DFT results

1. CaPd2Ge2 [I4/mmm]: PBE density of states within about 0.2 eV of the Fermi level 0.512 states/eV per atom
2. TaWMoN3 [R3], (0001) in-plane biaxial strain of -0.75%: PBE density of states within about 0.2 eV of the Fermi level 0.494 states/eV per atom, energy relative to the unstrained cell 2.421 meV/atom, mean in-plane stress, positive in tension -5.131 GPa